First-principles data

PBE gives La1 O8 Ta1 Ti2 [I$\bar{4}$m2] a formation enthalpy of -2.99 eV atom⁻¹.
LAK gives S1 Ta1 Te1 [P$\bar{6}$m2] (remark: doubtful: it includes the strain energy of another functional's geometry) a formation enthalpy of -0.62 eV atom⁻¹.
SevenNet-l3i5 (machine-learned potential) gives Fe3 Pd2 [P4/mmm] a formation enthalpy of -0.11 eV atom⁻¹.
LDA predicts that K2 Nb1 O6 Ta1 [P4/mmm] has a formation enthalpy of -3.09 eV atom⁻¹.
In the lab, SiO2 (phase not stated) shows a formation enthalpy of -908.3 kJ/mol (298 K). MS2 gives fluorite-type SiO$_2$ [Fm$\bar{3}$m] (remark: doubtful: it includes the strain energy of another functional's geometry) a formation enthalpy of -1.68 eV atom⁻¹.
PBEsol predicts that Cd3 Pb1 S3 Se1 [P3m1] has a formation enthalpy of -0.52 eV atom⁻¹.
PBEsol predicts that As4 Ga3 In2 Sb1 [R3m] has a formation enthalpy of -0.17 eV atom⁻¹.
PBE predicts that Al1 Co4 Si1 [P$\bar{6}$m2] has a formation enthalpy of -0.24 eV atom⁻¹.